Computed values

## amorphous Si₃N₄ film surface with NH₂ and NH site densities of 4.3 and 4.3 nm⁻², respectively, reaction Ru(chd)(CO)3 → RuC9H8O3(NH2)* (in which the surface's Si-N bond parts, with what it took from the surface in brackets; Ru(chd)(CO)3 = tricarbonyl(1,3-cyclohexadiene)ruthenium) at a full inhibitor layer of acetylacetone (enol) (bound by Hacac + NH2* → C5H7O2* + NH3; 3.4 per nm²), less one molecule per cell,, cell footprint 1.16 nm², gas pressure set to 10 Pa
transition-state theory on r2SCAN+rVV10 results
remark: not checked against measurements; a lower path may exist; its edge-sharing tetrahedra may be unusually reactive; one patch of a glass that a learned potential made; the product can fall back, so it assumes a further step that takes 1 s; the slab has a lower form; with estimated vibrations
log10(r_net / s⁻¹) per site at 150 °C, competing reactions neglected: -19.9
log10(r_net / s⁻¹) per site at 250 °C, competing reactions neglected: -19.1
log10(r_net / s⁻¹) per site at 350 °C, competing reactions neglected: -18.6